Calculated properties

Within r2SCAN+rVV10, a free-standing (001) slab of tetragonal (P42/nmc) HfO2 with 6 cation layers (planes indexed in a 3.6 × 3.6 × 5.2 Å lattice, strained by +3% along both in-plane axes, bare surfaces, constrained to retain its symmetry) (remark: this method missed its lab check; keeps its phase only while its symmetry is held) is found to have an interlayer relaxation between cation layers 1 and 2 relative to the bulk (numbered from the surface, averaged over both faces) of 1.3 %, an interlayer relaxation between cation layers 2 and 3 relative to the bulk (numbered from the surface, averaged over both faces) of 0.9 % and an interlayer relaxation between cation layers 3 and 4 relative to the bulk (numbered from the surface, averaged over both faces) of 0.6 %.
Within r2SCAN+rVV10, a free-standing ZrO2 slab (parent phase: antipolar orthorhombic Pbca, orientation: (001), cation layers: 6) (indexing cell 10.1 Å × 5.3 Å × 5.1 Å, H2O uptake of 5 per 53 Å² per side) (remark: not checked against measurements; some molecules are loosely bound and turn easily; sensitive to the arrangement of H) is found to have a Δd_1,2/d_bulk (cation layers counted from the higher-vacuum-level face) of 0.6 %, a Δd_2,3/d_bulk (cation layers counted from the higher-vacuum-level face) of -0.1 %, a Δd_3,4/d_bulk (cation layers counted from the higher-vacuum-level face) of 0.0 %, a Δd_4,5/d_bulk (cation layers counted from the higher-vacuum-level face) of -0.2 % and a Δd_5,6/d_bulk (cation layers counted from the higher-vacuum-level face) of -0.2 %.
a free-standing (110) slab of monoclinic (P21/c) Hf0.5Zr0.5O2 with 8 cation layers (alternating Hf and Zr planes, 1 O replaced by NH per 38 Å² cell on each surface) was studied in r2SCAN+rVV10 (remark: not checked against measurements; sensitive to the arrangement of H), where its Δd_1,2/d_bulk (cation layers counted from the higher-vacuum-level face) equals -15.1 %, its Δd_2,3/d_bulk (cation layers counted from the higher-vacuum-level face) equals 6.6 %, its Δd_3,4/d_bulk (cation layers counted from the higher-vacuum-level face) equals -4.7 %, its Δd_4,5/d_bulk (cation layers counted from the higher-vacuum-level face) equals 2.7 %, its Δd_5,6/d_bulk (cation layers counted from the higher-vacuum-level face) equals -4.8 % and its Δd_6,7/d_bulk (cation layers counted from the higher-vacuum-level face) equals 6.6 %.
a free-standing TiO2(101) thin film (rutile, P42/mnm, 5 cation layers) (bare surfaces) was studied in r2SCAN+rVV10 (remark: this method missed its lab check), where its interlayer relaxation between cation layers 1 and 2 relative to the bulk (numbered from the surface, averaged over both faces) equals -4.8 % and its interlayer relaxation between cation layers 2 and 3 relative to the bulk (numbered from the surface, averaged over both faces) equals 1.6 %.
Within r2SCAN+rVV10, free-standing rs-MgO(110) (bulk space group Fm-3m, thickness of 10 cation layers) ((2×2) surface cell, 2 × (O → NH) substitution per face per 50 Å²) (remark: not checked against measurements; sensitive to the arrangement of H) is found to have a Δd_1,2/d_bulk (cation layers counted from the higher-vacuum-level face) of -12.0 %, a Δd_2,3/d_bulk (cation layers counted from the higher-vacuum-level face) of 5.7 %, a Δd_3,4/d_bulk (cation layers counted from the higher-vacuum-level face) of -2.2 %, a Δd_4,5/d_bulk (cation layers counted from the higher-vacuum-level face) of 1.0 %, a Δd_5,6/d_bulk (cation layers counted from the higher-vacuum-level face) of -0.8 % and a Δd_6,7/d_bulk (cation layers counted from the higher-vacuum-level face) of 1.1 %.
Within r2SCAN+rVV10, a free-standing (10-10) film of 6 cation layers cut from wurtzite (P63mc) GaN (2×1 cell, with 1 H2O taken up on each face per 33 Å² cell) (remark: not checked against measurements) is found to have an interlayer relaxation between cation layers 1 and 2 relative to the bulk (numbered from the surface, averaged over both faces) of 0.0 %, an interlayer relaxation between cation layers 2 and 3 relative to the bulk (numbered from the surface, averaged over both faces) of -0.2 % and an interlayer relaxation between cation layers 3 and 4 relative to the bulk (numbered from the surface, averaged over both faces) of -0.1 %.
an isolated slab of 6 cation layers cleaved from bulk α-Al2O3 (corundum, R-3c) along the (11-20) plane (planes indexed in a 4.8 Å × 4.8 Å × 13.0 Å cell, no surface passivation, after in-plane cell relaxation, using pre-relaxation areas) was studied in r2SCAN+rVV10 (remark: this method missed its lab check), where its interlayer relaxation between cation layers 1 and 2 relative to the bulk (numbered from the surface, averaged over both faces) equals -0.3 %, its interlayer relaxation between cation layers 2 and 3 relative to the bulk (numbered from the surface, averaged over both faces) equals 0.6 % and its interlayer relaxation between cation layers 3 and 4 relative to the bulk (numbered from the surface, averaged over both faces) equals 0.4 %.
a (0001)-cut slab of B4 (wurtzite, P63mc) ZnO with 3 cationic layers and vacuum on both sides (bare, faces named by its polarization as cut) was studied in r2SCAN+rVV10 (remark: this method missed its lab check; the film left that phase as it relaxed, and what it became depends on the search), where its cation interlayer relaxation Δd_1,2 vs. bulk (counted from the P+ surface) equals -8.5 % and its cation interlayer relaxation Δd_2,3 vs. bulk (counted from the P+ surface) equals -8.4 %.